{"formula": "monoclinic HfO2", "sg": "P21/c", "case": "F on O's site next to Nb on Hf's site, charge +1, spin 1/2, on the O site with 3 Hf at a mean 2.08 Å, about C1 symmetry, nucleus: Nb with 6 O at 1.99 to 2.21 Å and 1 F at 2.22 Å, part of the defect and with the most spin", "xc": "r²SCAN on HSE06 geometries", "remark": "not checked against measurements", "⁹³Nb quadrupole coupling constant e²Qq/h [MHz]": 92.0}
{"formula": "α-cristobalite SiO2(101) surface with 4.9 single silanol groups per nm²", "case": "band of the Si-O stretch of O bonded to Hf and Si (one mode per cell) at the reacting site after the step O-H* + HfCp2Me2 → O-Hf(C5H5)2Me* + CH4, simulation cell of 1.6 nm²", "xc": "r²SCAN+rVV10", "remark": "not checked against measurements; the product may have lower forms", "absolute IR intensity A per cell (E-field perpendicular to the surface) [km/mol]": 330}